* C12H24CaCl2N6O7 [C2], electrons: r2SCAN+SOC (remark: The electrons are so heavy that they may hop rather than move in bands, which the calculation assumes) maximum PF/τ at 900 K 9.3 ×10¹⁰ W/(m K² s)
* Co2O3H3Cl [No. 12], 300 K: r2SCAN+U C_v-weighted anharmonic phonon linewidth as % of frequency 2.3
* ZnO [No. 186], electron transport: r2SCAN+SOC thermopower S with 1e+20 carriers/cm³ at 600 K -62 μV/K
* Hf2Pt2Sn [P4/mbm]: DFT-r2SCAN V_zz(Hf) 25.8 ×10²¹ V/m², asymmetry parameter of the electric field gradient at Hf 0.44, magnitude of the Hf quadrupole coupling constant 2101 MHz, max. NQR freq. (Hf) 441 MHz, V_zz(Pt) -17.3 ×10²¹ V/m², asymmetry parameter of the electric field gradient at Pt 0.53
* Th2O9P2 [No. 64], 300 K: DFT-r2SCAN median mean free path of heat-carrying phonons 22 nm
* Co2Eu3H12 [No. 164]: r2SCAN+U Curie temperature (Tc) 23 K, mean-field ordering temperature 33 K, Curie–Weiss θ 32 K, magnon bandwidth 4.5 meV, spin wave stiffness parameter D_sw 6.2 meV Å², exchange stiffness constant A_ex 0.31 pJ/m
* BaGdAuSe3 [Cmcm]: r2SCAN+rVV10 V_zz(Au) -8.43 ×10²¹ V/m², asymmetry parameter of the electric field gradient at Au 0.87, magnitude of the Au quadrupole coupling constant 111 MHz, max. NQR freq. (Au) 62.4 MHz
* PtIrGe2 [No. 31], Ir-193 Mossbauer data: DFT-r2SCAN Ir quadrupole splitting 1.74 mm/s, V_zz(Ir) 11.1 ×10²¹ V/m², asymmetry parameter of the electric field gradient at Ir 0.34
* C4H2KN3O [No. 14], electron transport: r2SCAN+SOC (remark: The electrons are so heavy that they may hop rather than move in bands, which the calculation assumes) thermopower S with 1e+18 carriers/cm³ at 900 K -775 μV/K, thermopower S with 1e+19 carriers/cm³ at 900 K -577 μV/K, thermopower S with 1e+20 carriers/cm³ at 900 K -378 μV/K, thermopower S with 1e+21 carriers/cm³ at 900 K -172 μV/K
* TiCr2LiO6 [No. 1]: r2SCAN+U shifted to the HSE06 gap α_direct at λ = 589 nm 8.3 per μm
* Y3Ba2Si2O8F5 [No. 32], electron transport: HSE06+SOC thermopower S with 1e+21 carriers/cm³ at 600 K -11 μV/K
* Bi2MnTeO8 [C2/m]: r2SCAN+U energy above the convex hull 151 meV per atom, D(E_F) 0.13 per eV per atom, bare Sommerfeld coefficient 3.6 mJ/(mol K²), volumetric mass density 7.40 g cm⁻³, E_form (SOC) -1.237 eV atom⁻¹
* GaCa6N5 [No. 193], substitutional Fe impurity at the Ga site (Fe(Ga)), optimal growth conditions for forming the defect: r2SCAN with HSE06 band edges (remark: further charges may be stable) midgap formation energy -0.84 eV
* GaIrCoY2 [No. 44]: r2SCAN+SOC m_orb(Ir) for M ∥ b 0.026 Bohr magnetons, m_L(Ir) with spins along the c direction 0.019 Bohr magnetons
* La2BaO4 [No. 227], substitutional N impurity at the O site (N(O)), optimal growth conditions for forming the defect: r2SCAN with HSE06 band edges E_f(q = 0, E_F = E_VBM) 1.76 eV, E_f(q = -1, E_F = E_VBM) 3.98 eV
* Mg3Si9B36C [No. 160], 600 K: DFT-r2SCAN lattice contribution to the thermal conductivity parallel to a 1.9 W/mK, lattice contribution to the b-axis thermal conductivity 1.9 W/mK, phonon thermal conductivity parallel to c 1.4 W/mK